First-principles data

Within vdW-DF2, KTlHg2Sb2 in P-3m1 is found to have a cell volume per atom of 37.9 Å3/atom.